Computed values

ThCu2Si2 [I4/mmm], (103) surface by DFT-r2SCAN => work function 3.8 eV
MnNi2 [I41/amd] by r²SCAN+DMFT at 600 K with a fixed double counting => sensitivity of the electrical resistivity to a factor-of-ten decrease in the assumed scattering rate 14 %, thermoelectric power factor S²σ of the paramagnetic phase at 600 K from DMFT 4.7 μW/(cm K²), paramagnetic DMFT electronic thermal conductivity at 600 K 14.8 W/mK
BaZr(AsO$_4$)$_2$(101) slab [C2/m, #12] by r²SCAN+rVV10 => γ$_{surf}$ 0.7 J/m²
Ga$_4$Cr$_2$O$_9$ [P$\bar{3}$c1, #165], temperature: 300 by DFT-r2SCAN (remark: without scattering by spins) => lattice thermal conductivity along the most conductive direction at room temperature (BTE, r2SCAN) 14.27 W/mK, average lattice thermal conductivity κ$_L$ at room temperature without isotope scattering (Boltzmann transport equation, r2SCAN) 13.68 W/mK, lattice thermal conductivity along the a axis at room temperature from the Boltzmann transport equation with r2SCAN 13.12 W/mK, BTE-calculated b-direction phonon thermal conductivity κ$_{ph}$ at room temperature in r2SCAN 13.12 W/mK, lattice contribution to the c-axis thermal conductivity at room temperature from Boltzmann transport theory at the r2SCAN level 14.27 W/mK
Sc$_2$MgHf [Pmm2, #25] by DFT-r2SCAN => E$_f$ 0.1 eV/atom
double perovskite Bi$_2$NiMnO$_6$ [P2$_1$/c, #14] by DFT-r2SCAN => modulus of rigidity (G) 67 GPa, elastic modulus (E) 176 GPa
LaPtI [P$\bar{3}$m1, #164] by AMSET (on r²SCAN's bands) => μ$_e$ in the photodiode 2.3 cm² V⁻¹ s⁻¹, μ$_p$ in the photodiode 3.9 cm² V⁻¹ s⁻¹
Cu$_2$CdSiSe$_4$ [I$\bar{4}$2m, #121], temperature: 300 by DFT-r2SCAN => lattice thermal conductivity along the most conductive direction at room temperature (BTE, r2SCAN) 3.58 W/mK, average lattice thermal conductivity κ$_L$ at room temperature without isotope scattering (Boltzmann transport equation, r2SCAN) 3.42 W/mK, 4-phonon to total scattering rate ratio for heat-carrying modes (phonon BTE, r2SCAN, 300 K) 17.4 %, Λ at κ$_{cum}$/κ$_L$ = 0.5 (r2SCAN phonon BTE, 300 K) 134.1 nm, lattice thermal conductivity along the a axis at room temperature from the Boltzmann transport equation with r2SCAN 3.58 W/mK, BTE-calculated b-direction phonon thermal conductivity κ$_{ph}$ at room temperature in r2SCAN 3.58 W/mK
Y$_2$MgAg$_3$ [P$\bar{3}$m1, #164] by DFT-PBEsol => electron-phonon resistivity at 300 K 67 μΩ-cm
CaLu$_2$O$_4$ [Pnma, #62] by AMSET without the carriers' screening of phonons (r²SCAN's bands fitted to HSE06's, with spin-orbit coupling) => ratio of POP to total scattering rate for electrons in the pristine crystal at T = 900 K 100 %, thermoelectric power factor (PF) anisotropy ratio, best/worst axis, with electron doping optimised for the best axis (AMSET, T = 900 K) 4.0, maximum n-type power factor along the best axis at 900 K (AMSET) 3.0 μW/(cm K²), electrical conductivity at an electron concentration of 10¹⁹ cm⁻³ and 900 K (AMSET) 4 S/cm, μ$_n$ from AMSET at 900 K and 10¹⁹ electrons/cm³ 2 cm² V⁻¹ s⁻¹
Sr$_2$MnZrO$_6$ [Fm$\bar{3}$m, #225] by r²SCAN+U => density ρ 5.58 g/cc
LaMg2Bi2 [P-3m1] by r²SCAN+rVV10, with independent particles => optical constant k of the film at 193 nm 2.17, film n at 193 nm 0.71, thickness for OD 3 at 193 nm 53 nm
Sc$_3$Pd$_4$Ge$_4$(121) slab [Immm, #71] by r²SCAN+rVV10 => work function 4.4 eV
ScCuGa$_5$ [P4/mmm, #123] by DFT-r2SCAN => r2SCAN logarithmically averaged phonon energy ħω_log 12.7 meV, defect-free London length λ$_L$ with the r2SCAN functional 39 nm, intrinsic coherence length ξ$_0$ from r²SCAN 331 nm, relative width of the superconducting gap distribution on the Fermi surface (r2SCAN functional) 46 %, r2SCAN-calculated λ × mean-squared phonon energy 157 meV²
Sc4CoTe [Pnma] by r²SCAN+rVV10 => bulk modulus B 75 GPa
Hg$_2$ZnTe$_2$S(110) slab [Cmc2$_1$, #36] by r²SCAN+rVV10 => γ$_{surf}$ 0.3 J/m²